DFT results

When Li2BaMnV2O8 in P-3 is calculated with r2SCAN+U, the vib. free energy (50 K) is 70 meV/atom, the vib. free energy (100 K) is 69 meV/atom, the vib. free energy (200 K) is 59 meV/atom, the vib. free energy (298 K) is 43 meV/atom, the vib. free energy (600 K) is -44 meV/atom and the vib. free energy (1000 K) is -212 meV/atom.
When brannerite-type CdV2O6 in C2/m is calculated with DFT (r2SCAN), the vib. free energy (50 K) is 72 meV/atom, the vib. free energy (100 K) is 70 meV/atom, the vib. free energy (200 K) is 61 meV/atom, the vib. free energy (298 K) is 45 meV/atom, the vib. free energy (600 K) is -40 meV/atom and the vib. free energy (1000 K) is -207 meV/atom.
When BaWO4 (barium tungstate) in I4_1/amd is calculated with DFT (r2SCAN), the vib. free energy (50 K) is 62 meV/atom, the vib. free energy (100 K) is 58 meV/atom, the vib. free energy (200 K) is 42 meV/atom, the vib. free energy (298 K) is 17 meV/atom, the vib. free energy (600 K) is -94 meV/atom and the vib. free energy (1000 K) is -297 meV/atom.
When Ba2Ag2SbP in P-6m2 is calculated with r2SCAN+rVV10, the vib. free energy (50 K) is 19 meV/atom, the vib. free energy (100 K) is 11 meV/atom, the vib. free energy (200 K) is -18 meV/atom, the vib. free energy (298 K) is -59 meV/atom, the vib. free energy (600 K) is -228 meV/atom and the vib. free energy (1000 K) is -513 meV/atom.
When SrNb4O6 in P4/mmm is calculated with DFT (r2SCAN), the vib. free energy (50 K) is 59 meV/atom, the vib. free energy (100 K) is 57 meV/atom, the vib. free energy (200 K) is 46 meV/atom, the vib. free energy (298 K) is 28 meV/atom, the vib. free energy (600 K) is -67 meV/atom and the vib. free energy (1000 K) is -249 meV/atom.
When Zn2Sn3O8 in C2/m is calculated with DFT (r2SCAN), the vib. free energy (50 K) is 67 meV/atom, the vib. free energy (100 K) is 65 meV/atom, the vib. free energy (200 K) is 56 meV/atom, the vib. free energy (298 K) is 40 meV/atom, the vib. free energy (600 K) is -45 meV/atom and the vib. free energy (1000 K) is -214 meV/atom.
When cubic indium sesquioxide is calculated with DFT (r2SCAN), the vib. free energy (50 K) is 61 meV/atom, the vib. free energy (100 K) is 59 meV/atom, the vib. free energy (200 K) is 50 meV/atom, the vib. free energy (298 K) is 33 meV/atom, the vib. free energy (600 K) is -58 meV/atom and the vib. free energy (1000 K) is -233 meV/atom.
We ran DFT (r2SCAN) on garnet Li3Nd3W2O12 and found that its vib. free energy (50 K) is 69 meV/atom, its vib. free energy (100 K) is 68 meV/atom, its vib. free energy (200 K) is 59 meV/atom, its vib. free energy (298 K) is 44 meV/atom, its vib. free energy (600 K) is -39 meV/atom and its vib. free energy (1000 K) is -204 meV/atom.
We ran r2SCAN+rVV10 on AgCdInSe3 in Cm and found that its vib. free energy (50 K) is 21 meV/atom, its vib. free energy (100 K) is 13 meV/atom, its vib. free energy (200 K) is -17 meV/atom, its vib. free energy (298 K) is -58 meV/atom, its vib. free energy (600 K) is -227 meV/atom and its vib. free energy (1000 K) is -511 meV/atom.
When Ca2Rh in Fm-3m is calculated with DFT (r2SCAN), the vib. free energy (50 K) is 22 meV/atom, the vib. free energy (100 K) is 16 meV/atom, the vib. free energy (200 K) is -9 meV/atom, the vib. free energy (298 K) is -47 meV/atom, the vib. free energy (600 K) is -204 meV/atom and the vib. free energy (1000 K) is -473 meV/atom.
We ran r2SCAN+rVV10 on MgSn2Se4 in C2/m and found that its vib. free energy (50 K) is 22 meV/atom, its vib. free energy (100 K) is 16 meV/atom, its vib. free energy (200 K) is -10 meV/atom, its vib. free energy (298 K) is -48 meV/atom, its vib. free energy (600 K) is -208 meV/atom and its vib. free energy (1000 K) is -479 meV/atom.
We ran DFT (r2SCAN) on HoIn3 in Pm-3m and found that its vib. free energy (50 K) is 16 meV/atom, its vib. free energy (100 K) is 9 meV/atom, its vib. free energy (200 K) is -21 meV/atom, its vib. free energy (298 K) is -63 meV/atom, its vib. free energy (600 K) is -237 meV/atom and its vib. free energy (1000 K) is -527 meV/atom.